Computed values

- amorphous InGaZnO_x (In/Ga/Zn molar ratio 2/2/1), Zn atom (bonded to 4 O at 1.89 to 2.22 Å), no defects, quench #2: LAK on r2SCAN geometries (remark: such values missed their lab check; a learned potential made the glass) C_Q (e²qQ/h) of ⁶⁷Zn 23.8 MHz